Calculated properties

We ran r2SCAN+rVV10 on monoclinic Gd$_{2}$RhIrB$_{4}$ in P2$_{1}$/m, No. 11 and found that its density is 10.72 g/cm³, its energy above competing phases is -10 meV/atom, its cohesive energy is 6.65 eV/atom and its states at Fermi level is 0.11 per eV per atom.
We ran r2SCAN+rVV10 on periclase (magnesia) and found that its density is 3.62 g/cm³, its energy above competing phases is -1578 meV/atom and its cohesive energy is 5.36 eV/atom. Measurements on MgO (Fm-3m) find a density of 3.58 g/cm³ (periclase, 298 K) and a cohesive energy of 5.165 eV per atom (rocksalt (B1)).
When orthorhombic BaO$_{3}$ in Aea2, No. 41 is calculated with DFT (r2SCAN), the density is 4.59 g/cm³, the energy above competing phases is 103 meV/atom and the cohesive energy is 4.11 eV/atom.
We ran DFT (r2SCAN) on half-Heusler ScPtSb and found that its density is 9.38 g/cm³, its energy above competing phases is -265 meV/atom and its cohesive energy is 5.39 eV/atom.
When cubic ZrTc$_{2}$Zn in Fm$\bar{3}$m, No. 225 is calculated with r2SCAN+rVV10, the density is 9.44 g/cm³, the energy above competing phases is 382 meV/atom, the cohesive energy is 5.18 eV/atom and the states at Fermi level is 0.87 per eV per atom.
When tetragonal lithium superoxide in P$\bar{4}$2$_{1}$m, No. 113 is calculated with DFT (r2SCAN), the density is 2.63 g/cm³, the energy above competing phases is 98 meV/atom, the cohesive energy is 3.35 eV/atom and the states at Fermi level is 0.35 per eV per atom.
We ran DFT (r2SCAN) on monoclinic LuAu$_{3}$O$_{6}$ in C2/m, No. 12 and found that its density is 10.30 g/cm³, its energy above competing phases is -25 meV/atom and its cohesive energy is 4.28 eV/atom.
When α-quartz germanium oxide in P3$_{1}$21, No. 152 is calculated with DFT (r2SCAN), the density is 4.26 g/cm³, the energy above competing phases is 58 meV/atom and the cohesive energy is 4.95 eV/atom. Experimentally, it has a density of 4.228 g/cm³ (hexagonal, α-quartz type) and a cohesive energy of 4.9094 eV per atom (hexagonal, 0 K).
We ran DFT (r2SCAN) on CoGe in P6/mmm and found that its density is 8.11 g/cm³, its energy above competing phases is 42 meV/atom, its cohesive energy is 4.37 eV/atom and its states at Fermi level is 0.33 per eV per atom. As measured, CoGe (Ni3Sn4 type, C2/m) has a density of 8.24 g/cm³ (pycnometric).
We ran DFT (r2SCAN) on GaAlP2 in Pna21 and found that its density is 3.22 g/cm³, its energy above competing phases is 11 meV/atom and its cohesive energy is 3.92 eV/atom.
We ran DFT (r2SCAN) on HfZr2TiO8 in P-1 and found that its density is 6.94 g/cm³, its energy above competing phases is 50 meV/atom and its cohesive energy is 7.37 eV/atom.
When orthorhombic Mg$_{2}$NbO$_{2}$F$_{3}$ in Pmn2$_{1}$, No. 31 is calculated with DFT (r2SCAN), the density is 4.37 g/cm³, the energy above competing phases is 11 meV/atom and the cohesive energy is 5.62 eV/atom.